DFT results

| formula | space group | case | functional | remark | result | expt. |
|---|---|---|---|---|---|---|
| CrMoO$_6$ | P4/mmm, no. 123 | - | r²SCAN | - | a-axis length 3.716 angstrom; unit-cell edge length c 7.370 angstrom; ρ 3.981 g/cm3; average nearest-neighbor distance ⟨d$_{NN}$⟩ 1.833 angstrom | - |
| Sr$_2$YScAg$_4$Zn$_4$ | C2/m, no. 12 | - | r²SCAN | - | near-Fermi-level density of states (DOS, window half-width ≈ 0.4 eV) 0.713 states/eV per atom | - |
| TiCu4Cd | F-43m | on the lattice of ZrCu4Cd | HSE06 | - | calculated bandgap 0.00 eV | - |
| Ru$_4$FeAl$_3$ | P4/mmm, no. 123 | - | r²SCAN | - | calculated bandgap 0.00 eV | - |
| Ca2MgMoO6 | C2/m | - | PET-OMat-S (machine-learned potential) | - | G$_H$ 72.12 GPa; Hill-averaged Young's modulus 182.8 GPa; Poisson's ratio (Voigt–Reuss–Hill average) 0.267; aggregate compressional wave velocity V$_P$ 7.415 km/s; polycrystalline shear wave velocity 4.181 km/s; Debye temperature (elastic) 606.0 K | - |
| ordered Zn$_{0.2}$Hg$_{0.8}$Se$_{0.4}$Te$_{0.6}$ | I$\bar{4}$m2, no. 119 | - | Stillinger-Weber (force field) | - | stiffness matrix element C44 19.60 GPa; Poisson's ratio (Voigt–Reuss–Hill average) 0.343; aggregate compressional wave velocity V$_P$ 3.003 km/s; polycrystalline shear wave velocity 1.468 km/s; Debye temperature (elastic) 157.5 K | - |
| NbP2 | C2/m | - | HSE03 | - | volume 15.8 A^3/atom | - |
| SnMo$_2$Se$_2$Te$_4$ | P3m1, no. 156 | - | r²SCAN+rVV10 | - | near-Fermi-level density of states (DOS, window half-width ≈ 0.2 eV) 0.118 states/eV per atom | - |
| As2Se3 | - | sheet | LDA | - | CBM depth below vacuum 4.53 eV | - |
| Sr3NiO4 | Pm-3m | - | PBEsol+DMFT | not the ground state | largest long-lived d-shell local moment in the paramagnetic state 1.944 μ_B; largest equal-time local magnetic moment of any d shell 1.960 μ_B | - |
| epsilon-bismuth oxide | - | -1% [100] uniaxial strain | PBEsol | - | photon energy at which the absorption coefficient reaches 10 μm⁻¹ 3.077 eV; reflectivity R(λ = 589 nm) 21.79 %; index of refraction at 589 nm 2.751; k (589 nm) 0.001; index of refraction at 193 nm 2.029; k (193 nm) 1.785 | unstrained Bi2O3 (P21/c): refractive index 2.45 (at 589 nm) |
| NbNi$_4$Co | F$\bar{4}$3m, no. 216 | - | HSE06 | - | magnetization M 0.57 μB/atom | - |
| Zn2HgS2Te | I-4m2 | at 3 GPa | DD-r²SCANH | - | calculated bandgap 1.45 eV | - |
| Ni$_2$Ru$_7$ | Immm, no. 71 | - | PBEsol | - | formation enthalpy 0.12 eV per atom | - |
| Bi$_2$CN$_2$O$_2$ | P6$_3$/mmc, no. 194 | - | GAM | - | low-frequency dielectric constant 42.0 | - |
| V$_5$CrFe$_4$ | P4/mmm, no. 123 | - | r²SCAN | doubtful | volume 12.8 A^3/atom | - |